Tl2HgSe2 (space group P2_1/c, No. 14), neutral native mercury interstitial, 30-atom cell, from the pure elements
functional: HSE06
remark: doubtful: it includes the strain energy of another functional's geometry
E_f: 1.19 eV

La5Ga2Sn (space group I4/mcm), neutral Ga-on-La antisite (14-fold site), 32-atom cell, from the pure elements
functional: MACE-MPA-0 (machine-learned potential)
E_f: 0.39 eV

La2NiAg (space group P21/m), neutral La interstitial, 32-atom cell, from the pure elements
functional: HSE06
remark: doubtful: it includes the strain energy of another functional's geometry
E_f: 1.69 eV

MgSc2Al9 (space group P4/mmm, No. 123), neutral magnesium antisite on the scandium site, 48-atom cell, from the pure elements
functional: r2SCAN
E_f: 2.09 eV

Hf2TaAlC3 (space group R3m, No. 160), neutral hafnium vacancy defect (site 2 of 2), 28-atom cell, from the pure elements
functional: r2SCAN
E_f: 7.47 eV

AlPO4 (space group Cmcm), neutral P vacancy, 48-atom cell, from the pure elements
functional: PBEsol
E_f: 15.56 eV

TaCo7 (space group Fm-3m, No. 225), neutral cobalt antisite on the tantalum site, 32-atom cell, Ta-rich
functional: r2SCAN+rVV10
E_f: -0.40 eV

Pb5SSe3Te (space group Cm, No. 8), neutral selenium vacancy defect (site 2 of 3), 30-atom cell, from the pure elements
functional: r2SCAN+rVV10
remark: doubtful
E_f: 2.44 eV

Cs2Sn2O3 (space group R-3m, No. 166), neutral tin vacancy defect, 28-atom cell, from the pure elements
functional: r2SCAN
E_f: 4.13 eV

Sr3Al11 (space group Immm), neutral Al vacancy (6-fold site), 42-atom cell, Al-rich
functional: HSE06
remark: doubtful: it includes the strain energy of another functional's geometry
E_f: 0.92 eV

Sr3PdGa3 (space group P-1, No. 2), neutral hydrogen in an interstitial position, 28-atom cell, from the pure elements
functional: r2SCAN
E_f: -0.39 eV

rocksalt potassium hydride, neutral native potassium interstitial, 32-atom cell, H-rich
functional: r2SCAN
E_f: 3.47 eV